Computed values

Compound; Symmetry; System; experiment; Functional; Remark; Result
RuHfSnPbO6; F-43m; -; -; DFT (PBEsol); doubtful; "mean density of states in a window of roughly ±0.2 eV centred on EF 0.317 states/eV per atom; highest spin magnetic moment among all atomic sites 1.345 μB"
ordered PbHf0.5Ti0.5O3; Imm2; -; -; MACE-MPA-0 (machine-learned potential); -; lowest optical phonon frequency at Γ (imaginary shown as negative) 38.46 cm-1
Al2PCl; P-6m2; -; -; rev-vdW-DF2; -; average electron effective mass 0.50 m₀
Eu2Sr3Sn2P6; Pbam; -; -; PBE+U; -; highest spin magnetic moment among all atomic sites 6.720 μB
Zr2ScKO6; Amm2; -; -; r2SCAN meta-GGA; -; ΔEf -3.35 eV/atom
C11b Pd2Hf; -; biaxially strained by +1.6% in the (001) plane; unstrained Pd2Hf (MoSi2 type, I4/mmm): a = 3.399, c = 8.658 Å; DFT (PBE); -; "unit-cell parameter a 3.483 Å; unit-cell edge length c 8.643 Å; D_calc 12.40 g/cc; average nearest-neighbour interatomic distance 2.808 Å; shortest center-to-vertex distance in the Pd coordination polyhedron 2.796 Å; distance from palladium to the furthest atom in its first coordination sphere 2.923 Å"
Mg3As2; Pn-3m; -; -; DFT-LDA; -; lowest optical phonon frequency at Γ (imaginary shown as negative) -60.87 cm-1
ordered Sc0.5In0.5N; Pmmn; -; -; PET-MAD-S 1.6 (machine-learned potential); -; ΔEf -1.07 eV/atom
VSrO3; Pm-3m; constrained to the SrMoO3 lattice; -; DFT (PBE); doubtful: the k-mesh, or the interpolation on it, may be too coarse; "spin polarization around the Fermi energy 25.40 %; highest spin magnetic moment among all atomic sites 0.376 μB"
ordered Si0.75Sn0.25; Cm; constrained to the Ga3Sn lattice; -; r2SCAN meta-GGA; -; mean density of states in a window of roughly ±0.2 eV centred on EF 0.486 states/eV per atom
ordered Ta0.25Nb0.75N; Pmm2; +4.5% (001) biaxial strain, out-of-plane dimension fixed; -; DFT (PBEsol); -; lowest optical phonon frequency at Γ (imaginary shown as negative) 149.4 cm-1
NiPtFe2; Pmmm; uniaxially strained by -1.2% along [010]; -; EAM (force field); -; cell volume per atom 11.8 Å3/atom
ordered Hg0.25Mg0.75S0.5Se0.5; P3m1; -; -; DFT-LDA; -; cell volume per atom 24.9 Å3/atom
VScLa2; Pmm2; -; -; DFT-LDA; -; "D_calc 6.457 g/cc; average nearest-neighbour interatomic distance 3.074 Å; unit-cell parameter a 3.402 Å; unit-cell parameter b 4.980 Å; unit-cell edge length c 5.673 Å; mean distance d_avg of the 12 nearest atoms from the V site 3.223 Å"
PbSiGe2; P3m1; -1.5% biaxial strain in the (0001) plane; -; DFT-LDA; doubtful; average Fermi velocity 5.106 10⁵ m/s
V3MnLi2O8; R3m; under a pressure of 2 GPa, initially in R3 symmetry; -; LAK; -; total magnetic moment per atom 0.57 μ_B/atom